Crystal, Symmetry, Functional, Result
cubic barium neodymium iridium oxide (Ba2NdIrO6), Fm-3m, r2SCAN, real part of the relative permittivity at 633 nm 5.2; imaginary relative permittivity (2nk) at 633 nm 0.22
monoclinic GeLi5P3, P2_1/c, HSE06, calculated band gap 1.5 eV
rhombohedral intermetallic Hf3Co8Ga, R3m, r2SCAN, electric field gradient Vzz at Ga -0.47 ×10²¹ V/m²; (Vxx − Vyy)/Vzz at the Ga site 0.00; abs(CQ) for Ga 1.94 MHz; highest zero-field quadrupole resonance frequency of the Ga nuclei 0.969 MHz
Tl2HgBe2Cl6, P-1, r2SCAN+rVV10, formation enthalpy -1.3 eV atom⁻¹